{"formula": "Al,Ti-codoped polar orthorhombic (Pca2_1) Hf0.5Zr0.5O2 with Al on 6.25% and Ti on 3.12% of the cation sites and compensating vacancies on 1.56% of the O sites", "case": "0 GPa, one Zr15Hf14Al2TiO63 quasirandom supercell, lowest of the unconstrained ferroelectric switching paths found, 32 formula units", "xc": "HSE06 on r²SCAN+rVV10 geometries", "remark": "not checked against measurements", "switching barrier [meV per formula unit]": 22.1}
{"formula": "pristine Mo(110)", "case": "Si atom (bonded to F and 3 C) of intact adsorbed SiMe3F, coverage 0.89 × 10¹⁴ cm⁻²", "xc": "PBEsol ΔSCF on r²SCAN+rVV10 geometries", "remark": "not checked against measurements; at best metastable, as a reacted form is lower; the hole is probably overscreened in this small cell", "core-level Si 2p3/2 binding-energy shift (relative to Si bonded to F and 3 C in gaseous SiMe3F, after adding the adsorbate-free surface's work function) [eV]": -0.46}
{"formula": "amorphous oxide with a metal composition of In:Ga:Zn = 5:1:6", "case": "In atom (bonded to 5 O at 2.01 to 2.22 Å), quenched sample no. 5, free of defects", "xc": "DFT (r2SCAN)", "remark": "such values missed their lab check, which had only other elements; a learned potential made the glass", "quadrupole coupling C_Q of ¹¹⁵In [MHz]": 212, "field-gradient asymmetry η": 0.76}
{"formula": "interstitial O near the interface of amorphous Al2O3 on amorphous In3GaZn2O8", "case": "2.3 Å into the amorphous Al2O3 from interface 1, bonded to 2 O at charge +2, bonded to 1 Al + 1 In + 1 Zn at charge -2", "xc": "hybrid DFT (HSE06)", "remark": "one site in one model; a metastable level; the defect moves or rebonds away from this site; its depth differs with its charge; this method missed its lab check", "transition level above valence band of amorphous In3GaZn2O8 (0/-1) [eV]": 1.93, "transition level below conduction band of amorphous In3GaZn2O8 (0/-1) [eV]": 0.33, "transition level above valence band of amorphous Al2O3 (0/-1) [eV]": 1.76, "transition level below conduction band of amorphous Al2O3 (0/-1) [eV]": 3.68}
{"formula": "elemental phosphorus", "sg": "Cmce", "case": "black-phosphorus type, lattice parameters a < c < b, shear system (010)[101], other five stress components relaxed", "xc": "r²SCAN+rVV10", "distance between the P-P neighbours that the load stretches most (at 0% shear strain) [Å]": 2.249, "distance between the P-P neighbours that the load stretches most (at 1.4% shear strain) [Å]": 2.249, "distance between the P-P neighbours that the load stretches most (at 3.5% shear strain) [Å]": 2.249, "distance between the P-P neighbours that the load stretches most (at 7% shear strain) [Å]": 2.249, "distance between the P-P neighbours that the load stretches most (at 10.5% shear strain) [Å]": 2.249, "distance between the P-P neighbours that the load stretches most (at 12.2% shear strain) [Å]": 2.250}
{"formula": "(101) face of alpha-cristobalite SiO2 carrying 4.9 hydroxyls per square nanometre as single silanols", "case": "C atom (in CHCuO2; bonded to H, 2 O and Cu) of the adsorbed product of the step O-Cu(hfac)* + HCOOH → O-Cu(O2CH)* + Hhfac (earlier: Cu(hfac)2 binds at O-H and loses hfac as Hhfac), coverage 0.61 × 10¹⁴ cm⁻²", "xc": "HSE06 ΔSCF on r²SCAN+rVV10 geometries", "remark": "its lab check passed, but had no case like this; the product may have lower forms; less sure, as electrons probably drifted into a level that the hole pulls down", "core-level C 1s binding energy (from the vacuum level of the adsorbate-free surface, calibrated to one measured line) [eV]": 294.80}
{"formula": "the reactant complex of the gas-phase reaction Al(CH3CH(CH3)O)(CH3)2 + SiF(OSiH3)3 → Al(CH3CH(CH3)O)(CH3)F + Si(CH3)(OSiH3)3", "case": "singlet; second reactant: a molecular model of a fluoride; surface modeled: silica", "xc": "ωB97X-D3(BJ)", "Si-C distance (bond that the reaction forms) [Å]": 3.95, "Si-C Mayer bond order (bond that the reaction forms)": 0.00}
{"formula": "(0001)-oriented wurtzite-phase ZnO, surface-hydroxylated to 5.6 bridging OH groups/nm²", "case": "Cl atom (bonded to 2 Zn of the surface; accepting an H bond from O) of reacted HCl (split into Cl (on Zn) and H (on O)), coverage 0.92 × 10¹⁴ cm⁻²", "xc": "r²SCAN+rVV10", "remark": "the slab has an unscreened polarization field; other products may be lower", "shortest bond length Cl-Zn (to the surface) [Å]": 2.50, "longest bond length Cl-Zn (to the surface) [Å]": 2.54, "hydrogen-bond length from H to its acceptor (accepted from O) [Å]": 2.33, "height above the adsorbate-free surface's top heavy atom [Å]": 0.6}
{"formula": "Y-substituted m-phase ZrO2 (P21/c) with an Y cation fraction of 12.5% and a compensating O-vacancy fraction of 3.12%", "case": "Zr28Y4O62 SQS supercell, one configuration, matched to the polar phase's (001) plane at -2% biaxial strain, own lowest-energy orientation", "xc": "DFT-PBEsol", "remark": "not checked against measurements", "mean static permittivity (at fixed strain)": 19.3, "static permittivity normal to the film (at fixed strain, with its long axis along the film's normal and its twofold axis in the film's plane)": 17.0, "mean optical permittivity": 5.14, "lowest principal static permittivity (at fixed strain)": 16.9, "middle principal static permittivity (at fixed strain)": 19.9, "highest principal static permittivity (at fixed strain)": 21.1}
{"formula": "α-AlF3(01-12), 5c site", "case": "reaction Al(OiPr)2* + F* → Al vacancy + AlF(OiPr)2(g) at a top Al atom (originally bonded to 5 F), A = 1.92 nm² per surface cell", "xc": "rev-vdW-DF2//r²SCAN+rVV10", "remark": "not checked against measurements; a state may be metastable", "desorption energy of the etch product [eV]": 4.80}
{"formula": "gas-phase reaction Fe(CO)4(CNMe) → Fe(CO)3(CNMe) + CO", "case": "CNMe: methyl isocyanide", "xc": "ωB97M-V//PBE0-D3(BJ)", "remark": "this method missed its lab check; unsure, as CCSD(T) disagrees; a ground state's spin is unsure", "Gibbs energy of reaction at 500 K and 1 bar [kJ/mol]": 35, "Gibbs energy of reaction at 700 K and 1 bar [kJ/mol]": -4}
{"formula": "cubic Y2O3", "sg": "Ia-3", "case": "Hf on Y's site next to N on O's site, charge +1, spin 1/2, on the Y site with 6 O at a mean 2.28 Å, about C1 symmetry, nucleus: N with 1 Hf at 2.14 Å and 3 Y at 2.40 to 2.50 Å, part of the defect and with the most spin", "xc": "hybrid DFT (HSE06)", "principal ¹⁴N hyperfine value (smallest in size) [MHz]": -19.1, "principal ¹⁴N hyperfine value (middle in size) [MHz]": -20.4, "principal ¹⁴N hyperfine value (largest in size) [MHz]": 88.5, "core-polarization part of the isotropic ¹⁴N hyperfine coupling [MHz]": -37.0}
{"formula": "initially clean Al(111) with 7.3 Cl atoms added per nm²", "case": "recoil ejection of AlCl from the surface, kick along the outward normal to the group fragment of 1 Al and 1 Cl as a whole with ligands that it shared with its neighbours, which has 8 Al-Al and 1 Cl-Al bonds to the surface and whose Al lies 5.72 Å below the highest atom, 0.83 nm² cell at 0 K, one trajectory after a recoil of 3.503 eV", "xc": "r²SCAN molecular dynamics", "kinetic energy of the fragment of 1 Al and 1 Cl along the normal (at 16.35 fs) [eV]": 3.05, "kinetic energy of the fragment of 1 Al and 1 Cl along the normal (at 33.79 fs) [eV]": 2.46, "kinetic energy of the fragment of 1 Al and 1 Cl along the normal (at 52.54 fs) [eV]": 1.97, "kinetic energy of the fragment of 1 Al and 1 Cl along the normal (at 76.33 fs) [eV]": 1.43, "kinetic energy of the fragment of 1 Al and 1 Cl along the normal (at 100.95 fs) [eV]": 1.00, "kinetic energy of the fragment of 1 Al and 1 Cl along the normal (at 132.11 fs) [eV]": 0.65}
{"formula": "reaction Cu(hfac)2(g) + 7/3 Al(CH3)3(g) → CuAl2(s) + 1/3 Al(hfac)(CH3)2(g) + CF2CCHCCF(g) + 19/3 CH3F(g) + 10/3 CO(g) + 2/3 HF(g)", "case": "hfac: hexafluoroacetylacetonate", "xc": "r²SCAN+rVV10//rev-vdW-DF2", "remark": "this method missed its lab check, putting depositions too far uphill", "electronic reaction energy [eV]": 7.54, "reaction free energy with each gas at 1 bar (200 °C) [eV]": 1.30, "reaction free energy with each gas at 1 bar (300 °C) [eV]": 0.05, "reaction free energy with each gas at 1 bar (400 °C) [eV]": -1.16}
{"formula": "hydroxylated α-Al2O3(0001), with 15.3 bridging OH per nm²", "case": "reaction O-H* + (O)2AlEt* → (O)3Al* + C2H6 (later ligand exchange; following O-H* + AlEt3 → O-AlEt2* + C2H6 and then O-H* + O-AlEt2* → (O)2AlEt* + C2H6; the grafted Al is bonded to two O and one OH of the surface), 1.37 nm² cell", "xc": "r²SCAN+rVV10", "remark": "this method missed its lab check on barriers", "activation barrier [eV]": 1.04, "reverse barrier (from the adsorbed products) [eV]": 1.31}
{"formula": "decomposition of surface-bound CHCHCC to surface-bound C2H2 and C2 on aluminum-terminated Ni2Al3(10-11)", "xc": "rev-vdW-DF2", "C-C distance in the transition state (breaking bond) [Å]": 2.15, "magnitude of the transition state's imaginary frequency (rigid slab) [cm-1]": 371, "net Bader charge on the adsorbate in the transition state [e]": -3.75, "zero-point correction to the forward barrier [eV]": -0.06}